* GeSi3O8 (space group #12): PBE mean electron mass 0.40 electron masses
* Ga2AlAs3 (space group #156), on the lattice of In2AlAs3: PET-OMat-S (machine-learned potential) bulk modulus 28 GPa
* Tl2ClBr (space group P4/mmm): r²SCAN (remark: doubtful) mean electron mass 0.25 electron masses
* GaB3N2P2 (space group #25), on the lattice of GaB3N2As2: r²SCAN calculated band gap 0.79 eV
* 1T-PtS2 (space group P-3m1): rev-vdW-DF2 bulk modulus 52 GPa
* Hf2RuTiO8 (space group #21): MACE-MPA-0 (machine-learned potential) volume 13.2 Å³ per atom
* Pb3C2Ge (space group #156), +1.5% uniaxial strain along [0001]: PBE density of states within about 0.2 eV of the Fermi level 0.244 states/eV per atom, energy relative to the unstrained cell 1.482 meV/atom, uniaxial stress, positive in tension 0.999 GPa
* WMoN2 (space group Imm2), +1% uniaxial strain along [100]: PBEsol energy relative to the unstrained cell 1.530 meV/atom, uniaxial stress, positive in tension 5.221 GPa
* Nb5CN4 (space group #166): PET-OMAD-S (machine-learned potential) (remark: without LO-TO splitting) top optical phonon 658 cm⁻¹
* Ge2As2O5 (space group #164): rev-vdW-DF2 energy of formation -0.82 eV per atom
* HgZnO2 (space group #65), +2.4% uniaxial strain along [100]: LDA calculated band gap 0.00 eV
* MgCdZnO3 (space group #8): MACE-MPA-0+D3(BJ) (machine-learned potential) lowest optical phonon at the zone centre (negative if imaginary) 81.50 cm⁻¹